Simulation summary

crystal & symmetry & system & theory & result \\
\hline
hexagonal VSi$_2$ & P6$_2$22, hexagonal & C40 structure, in shear on (0001) along [01-10], other stresses relaxed & DFT-r2SCAN & strain energy at 1.4% shear strain 1.1 meV atom⁻¹; strain energy at 3.5% shear strain 7.0 meV atom⁻¹; strain energy at 7% shear strain 27.7 meV atom⁻¹; strain energy at 10.5% shear strain 61.9 meV atom⁻¹; strain energy at 14% shear strain 108.6 meV atom⁻¹; strain energy at 17.5% shear strain 166.1 meV atom⁻¹ \\
the third intermediate in the aqueous oxidation of the Si-H bond of SiF3-H by H2O2 with F⁻ & - & 3 further explicit waters, etchant at 1 mol/L, its parts already together, multistep oxidation; at this point: adduct & B3LYP-D4/C-PCM & silicon–hydrogen separation along the bond to the leaving group 1.474 angstrom; internuclear separation R(Si–O) of the new bond 1.721 angstrom; angle between the newly bound group and the leaving group at the reaction center 124 deg \\